Calculated properties

r²SCAN gives a (101)-oriented surface of L10 titanium monoaluminide a DFT-r2SCAN adsorption energy of atomic hydrogen of -1.01 eV.
r²SCAN gives Ti3Co2In3 in P-62m, no. 189 a crystallographic density Dx of 7.55 g/cm3, an energy relative to competing phases of 46 meV/atom, a cohesive energy of 4.10 eV per atom and a Fermi-level density of states of 0.50 per eV per atom.
r²SCAN gives silver orthomolybdate in P-1, no. 2 a net magnetic moment μ of 0.0 μB/atom.
r²SCAN+rVV10 predicts that 1T-ZrTe2 in P-3m1 has a shear modulus of 20 GPa and a modulus of elasticity of 49 GPa.
GGA-PBEsol predicts that LaRuGe in P4/nmm, no. 129 (compare: mixture) has a V_PBEsol of 21.40 A^3/atom and an energy of formation ΔEf (GGA-PBEsol) of -0.690 eV per atom.
r²SCANh gives LiLa8Ag7O16 in P-1, no. 2 a net magnetic moment μ of 0.0 μB/atom.
r²SCAN+rVV10 gives SmRhBi in Pnma, no. 62 a crystallographic density Dx of 11.22 g/cm3, an energy relative to competing phases of 7 meV/atom and a Fermi-level density of states of 0.55 per eV per atom.
r²SCAN predicts that Cu6MgO8 in Fm-3m, no. 225 has a shear modulus of 40 GPa and a modulus of elasticity of 109 GPa.
r²SCAN predicts that TbDy3Al8 in R3m (remark: 55% if the elements aren't told apart) has a dominant facet family's share of the equilibrium crystal shape (ECS) area of 27 %.
r²SCAN predicts that a (103)-oriented surface of Sc4Ni3Ru in P4/mmm, no. 123 (treated as non-magnetic) has a work function φ of 3.5 eV.
HSE06 predicts that PbCu2HgTeS3 in Cm, no. 8 has a calculated energy band gap of 0.0 eV.
r²SCAN+U predicts that Rb2Tl2V2O7 in P-3m1, no. 164 has a crystallographic density Dx of 5.40 g/cm3 and an energy relative to competing phases of -28 meV/atom.